HCOO adsorbed on Ir(211) precovered with 1.6 (EtCp) per nm², 1.82 nm² cell / rev-vdW-DF2 (remark: this method missed its lab check on clean surfaces) / formation energy (against H2O(g), CH4(g) and H2(g)) 0.44 eV
CH2CCH on Rh(100) / RPBE//rev-vdW-DF2 (remark: the same calculation in rev-vdW-DF2 missed its lab check) / formation energy (against CH4(g) and H2(g)) 3.24 eV